{"formula": "AsI₃", "sg": "R-3", "case": "uniaxial ε_[1-100] = +1.6%, ε_⊥ = 0", "xc": "r2SCAN+D3(BJ)", "remark": "doubtful", "shortest As–X distance (X in the first shell) [angstrom]": 2.660, "d_max from As to its first coordination shell [angstrom]": 3.253}
{"formula": "Na2O", "sg": "Fm-3m", "case": "+2.4% uniaxial strain along [111]", "xc": "GW (G₀W₀@PBE)", "calculated E_g [eV]": 3.39}
{"formula": "CaZn₂N₂", "sg": "P2/m", "xc": "GGA-PBEsol", "mean atomic volume [Å³ per atom]": 13.2}
{"formula": "Bi₈Te₉", "sg": "R-3m", "case": "+2% (0001) biaxial strain", "xc": "rVV10", "strain energy E_s [meV/atom]": 5.139, "direction-averaged in-plane stress σ_ip (positive for tension) [GPa]": 1.116}
{"formula": "Na₄MnN₂S", "sg": "P4/mmm", "xc": "r²SCAN", "ρ_calc [g/cm^3]": 2.853, "average nearest-neighbour interatomic distance [angstrom]": 2.266, "unit-cell edge length a [angstrom]": 3.711, "unit-cell parameter c [angstrom]": 8.747, "⟨d⟩ from the Mn site to its 4 NNs [angstrom]": 1.856}
{"formula": "SnS₂", "case": "sheet, under an in-plane biaxial strain of +4.5%", "xc": "r²SCAN", "hole effective mass (harmonic mean over directions) [m_0]": 1.835, "strain energy E_s [meV/atom]": 42.95, "average in-plane stress (tensile positive) [N/m]": 3.598}
{"formula": "Al₂PAs", "sg": "Cc", "xc": "MACE-MPA-0 (machine-learned potential)", "mean atomic volume [Å³ per atom]": 21.9}
{"formula": "GeSb₂Te₄", "case": "sheet, uniaxial Δa/a_0 = -1%, with a the shortest lattice vector", "xc": "RPBE", "CBM depth below vacuum [eV]": 3.77}